{"compound": "two-atom system of uncharged Na and Sb in free space", "system": "energies in the center-of-mass system, classical scattering by the repulsive branch of the lowest state identified", "method": "scalar-relativistic r2SCAN", "remark": "not checked against measurements", "momentum transfer cross-section σ_mt at a collision energy of 100 eV [Å²]": 3.63, "momentum transfer cross-section σ_mt at a collision energy of 300 eV [Å²]": 2.20, "momentum transfer cross-section σ_mt at a collision energy of 1000 eV [Å²]": 1.08, "momentum transfer cross-section σ_mt at a collision energy of 3000 eV [Å²]": 0.508}